Simulation summary

* Sc4PdGa3 in #123: r²SCAN R at λ = 450 nm 52 %, R at λ = 550 nm 56 %, R at λ = 633 nm 56 %, R at λ = 650 nm 57 %
* C16H8Br2O4 in #15: r²SCAN+rVV10 mean Bader atomic volume of carbon 10.1 Å^3, mean Bader atomic volume of hydrogen 6.0 Å^3, mean Bader atomic volume of oxygen 14.8 Å^3, mean Bader atomic volume of bromine 34.9 Å^3
* NiPtBi4 in #14: r²SCAN+rVV10 N(EF) including spin-orbit coupling 0.30 per eV per atom
* Cs4Cd3F10 in #139: r²SCAN mean Bader atomic volume of cesium 33.2 Å^3, mean Bader atomic volume of cadmium 13.9 Å^3, mean Bader atomic volume of fluorine 15.1 Å^3
* tetragonal tungsten bronze Ba3TiNb4O15: r²SCAN CBM effective mass 1.30 mₑ
* lead monoselenide in #194: r²SCAN+rVV10 CBM effective mass 0.15 mₑ [measured: PbSe (NaCl type, Fm-3m): electron mass 0.3 m_e (300 K, density-of-states)]
* La2Rh5As2 in #123: r²SCAN width of the photon-energy range with hyperbolic dispersion 0.00 eV, avg. Im ε_inter for λ from 800 to 2500 nm 47
* Rb2CeYS4 in P2/m: r²SCAN+rVV10 energy separation between the spin-up and spin-down valence band maxima 2.03 eV, energy separation between the spin-up and spin-down conduction band minima 0.07 eV
* Ti3CrIr2 in #65: r²SCAN mean Bader atomic volume of titanium 9.3 Å^3, mean Bader atomic volume of chromium 14.6 Å^3, mean Bader atomic volume of iridium 21.8 Å^3
* La6Al2SiSe14 in P3: r²SCAN+rVV10 E(VB) − E(VB−1) 0.04 eV
* KInPaCl6 in #163: r²SCAN+rVV10 formation enthalpy -2.00 eV/atom
* RbTlWS4 in #11: r²SCAN+rVV10 computed Eg 2.24 eV
* CaMg3Bi3 in #148: r²SCAN+rVV10 λ at the reflectance dip 740 nm, reflectance at the local minimum of the reflection spectrum 18 %
* Sr4CuIn3 in #25: r²SCAN copper 3d occupation number per atom 9.8, EF-referenced center of mass of the occupied Cu 3d partial DOS -2.77 eV, indium 5s occupation number per atom 1.5, EF-referenced center of mass of the occupied In 5s partial DOS -5.27 eV, indium 5p occupation number per atom 3.0, EF-referenced center of mass of the occupied In 5p partial DOS -1.34 eV
* Tl3WO3F3 in #146: r²SCAN shifted to the HSE06 gap + spin-orbit coupling E_onset (direct absorption, α = 1/μm) 4.42 eV, computed onset energy in excess of the band gap Eg 0.43 eV, E_onset (direct absorption, α = 10/μm) 4.51 eV, α_dir(589 nm) 0.00 per μm, maximum theoretical PV efficiency for a 0.5-micrometer-thick absorber (direct absorption only) 0.0 %
* Sr2MgSn in #225: r²SCAN mean Bader atomic volume of strontium 22.7 Å^3, mean Bader atomic volume of magnesium 34.2 Å^3, mean Bader atomic volume of tin 55.0 Å^3